According to HSE06, KLi$_{2}$VS$_{4}$ [#121] has a theoretical minimum direct energy gap of 2.33 eV.

According to r2SCAN+U+rVV10, TlCu$_{2}$O$_{4}$ [#88] has a theoretical minimum direct energy gap of 0.49 eV.

According to HSE06, Th$_{2}$HfTe$_{6}$ [#148] has a theoretical minimum direct energy gap of 1.76 eV and a theoretical band-gap energy (incl. SOC) of 1.16 eV.

At the HSE06 level, WSi$_{2}$N$_{4}$ [#194] shows a theoretical minimum direct energy gap of 3.01 eV and a theoretical band-gap energy (incl. SOC) of 2.60 eV.